GW (G0W0 from PBE) run on Ba2NF (R-3m), pressure: 4 GPa finished: computed VBM–CBM gap = 1.68 eV